First-principles data

When the $\mathrm{F_{N}}$-$\mathrm{Fe_{Ga}}$ complex in α-gallium nitride (charge +2, spin 5/2, about Cs symmetry, nucleus: Ga with 4 N at 1.93 to 1.97 Å, 3.1 Å from the atom with the most spin, mean of 2 alike) is calculated with r2SCAN on HSE06 geometries, the ⁶⁹Ga quadrupolar coupling constant C$_Q$ is 10.7 MHz and the Voronoi atomic spin population ρ is 0.011 electrons.